First-principles data

| crystal | space group | theory | result |
|---|---|---|---|
| orthorhombic PdPtTi$_2$ | Cmmm, #65 | DFT-LDA | E$_{form}$ -0.77 eV/atom |
| infinite-layer CuSrO$_2$ | - | WC | N(E) within ~0.2 eV of E$_F$ 0.178 states/eV per atom; ⟨v$_F$⟩ 6.752 10⁵ m/s |